ScAl3C3 (P63/mmc) by r2SCAN meta-GGA → clamped-ion permittivity ε_∞ computed with the r2SCAN functional 9.89
Au2BrCl (#51) by r2SCAN meta-GGA → clamped-ion permittivity ε_∞ computed with the r2SCAN functional 5.41
Ac2CaTe4 (#122) by r2SCAN meta-GGA → clamped-ion permittivity ε_∞ computed with the r2SCAN functional 8.41
BaMg2P2 (#164) by r2SCAN meta-GGA → clamped-ion permittivity ε_∞ computed with the r2SCAN functional 7.24
Cd2LaO6Sb (#7) by r2SCAN meta-GGA → clamped-ion permittivity ε_∞ computed with the r2SCAN functional 4.47
LiLuMgN2 (#10) by r2SCAN meta-GGA → clamped-ion permittivity ε_∞ computed with the r2SCAN functional 5.98
Li2HfN2 (P-3m1) by r2SCAN meta-GGA → clamped-ion permittivity ε_∞ computed with the r2SCAN functional 6.43
BCaLaO4 (#146) by r2SCAN meta-GGA → clamped-ion permittivity ε_∞ computed with the r2SCAN functional 3.37
N4NaScZr2 (#166) by r2SCAN meta-GGA → clamped-ion permittivity ε_∞ computed with the r2SCAN functional 7.63
Li2CdSiS4 (Pmn21) by r2SCAN meta-GGA → clamped-ion permittivity ε_∞ computed with the r2SCAN functional 4.35
Ga3N5TiZn (#20) by r2SCAN meta-GGA → clamped-ion permittivity ε_∞ computed with the r2SCAN functional 6.21
BiInO3 (#62) by r2SCAN meta-GGA → clamped-ion permittivity ε_∞ computed with the r2SCAN functional 5.71
Cs2S2Te (#36) by r2SCAN meta-GGA → clamped-ion permittivity ε_∞ computed with the r2SCAN functional 4.72
MoO3 (#157) by r2SCAN meta-GGA → clamped-ion permittivity ε_∞ computed with the r2SCAN functional 4.76; vs measured: MoO3 (Pnma): electronic permittivity = 5.7
Tl2WMoO8 (P3) by r2SCAN meta-GGA → clamped-ion permittivity ε_∞ computed with the r2SCAN functional 3.73
AlAsO4 (#109) by r2SCAN meta-GGA → clamped-ion permittivity ε_∞ computed with the r2SCAN functional 3.88
CdGaInTe4 (#82) by r2SCAN meta-GGA → clamped-ion permittivity ε_∞ computed with the r2SCAN functional 8.81
NH4In2I3 (Amm2) by r2SCAN meta-GGA → clamped-ion permittivity ε_∞ computed with the r2SCAN functional 5.64
B2O6RbTa (#31) by r2SCAN meta-GGA → clamped-ion permittivity ε_∞ computed with the r2SCAN functional 3.09
BaCa2F2Ge (#164) by r2SCAN meta-GGA → clamped-ion permittivity ε_∞ computed with the r2SCAN functional 6.46
H3NO6Sr2 (#189) by r2SCAN meta-GGA → clamped-ion permittivity ε_∞ computed with the r2SCAN functional 2.70
BiIInSe2 (#160) by r2SCAN meta-GGA → clamped-ion permittivity ε_∞ computed with the r2SCAN functional 8.51
Cs3F8Nb (#121) by r2SCAN meta-GGA → clamped-ion permittivity ε_∞ computed with the r2SCAN functional 2.38
Mo3S8Se2W2 (#156) by r2SCAN meta-GGA → clamped-ion permittivity ε_∞ computed with the r2SCAN functional 11.60
Al2HgS4 (#227) by r2SCAN meta-GGA → clamped-ion permittivity ε_∞ computed with the r2SCAN functional 6.77
layered LiRhO2 (R-3m) by r2SCAN meta-GGA → clamped-ion permittivity ε_∞ computed with the r2SCAN functional 6.35
Ba2TiPoO6 (R-3) by r2SCAN meta-GGA → clamped-ion permittivity ε_∞ computed with the r2SCAN functional 5.96
CdN2Si (#122) by r2SCAN meta-GGA → clamped-ion permittivity ε_∞ computed with the r2SCAN functional 5.33
BNa3P2 (#167) by r2SCAN meta-GGA → clamped-ion permittivity ε_∞ computed with the r2SCAN functional 4.84
Cs2HgS2 (#55) by r2SCAN meta-GGA → clamped-ion permittivity ε_∞ computed with the r2SCAN functional 3.67
B3Ca4LaO10 (#8) by r2SCAN meta-GGA → clamped-ion permittivity ε_∞ computed with the r2SCAN functional 3.05
Li5Ca9(BO3)7F2 (P1) by r2SCAN meta-GGA → clamped-ion permittivity ε_∞ computed with the r2SCAN functional 2.73